crystal & functional & Fe-L bond length in the reactant (L = leaving ligand, bound through F) [Å] & total Mayer-Wiberg bond order to the leaving ligand & k$_{rel}$ (relaxed force constant) of the bond undergoing dissociation [N/m] & net Bader charge on the leaving group in the reactant [e] & vertical electronic dissociation energy (unrelaxed fragments) [kJ mol⁻¹] \\
\hline
gas-phase reaction FeF3 → FeF2 + F & PBE0-D3(BJ) & 1.749 & 0.61 & 435 & -0.66 & 408 \\